First-principles data

Crystal & Symmetry & Functional & Theoretical Eg^dir [eV] \\
\hline
Ag2NiF4 & Pbam & HSE06 & 2.86 \\